{"compound": "InSbGeTe4", "space_group": "R3m", "method": "r2SCAN+rVV10", "average volume per atom [Å³ per atom]": 30.4}
{"compound": "CuAgNi6", "space_group": "No. 2", "method": "PBEsol", "remark": "doubtful: it relaxed to a cell whose proportions differ from the given one's by over 8%", "average volume per atom [Å³ per atom]": 11.3}
{"compound": "PtHf2Si3", "space_group": "No. 69", "method": "PET-OMat-S (machine-learned potential)", "average volume per atom [Å³ per atom]": 16.8}
{"compound": "Zn2Hg2STe3", "space_group": "No. 8", "method": "HSE06", "average volume per atom [Å³ per atom]": 29.7}